Computed values

* aqueous [Ca(C2H4NO2)(OH)(H2O)5], capped trigonal prismatic, singlet, ligand bound by 1 carboxyl O; ligand, in any protonation state: glycinate: ωB97M-V/SMD//B3LYP-D4 with no outer waters Wiberg bond order from Ca to the ligand's carboxyl O 0.06, Wiberg bond order from Ca to hydroxide 0.08, lowest Wiberg bond order from Ca to water 0.04, highest Wiberg bond order from Ca to water 0.06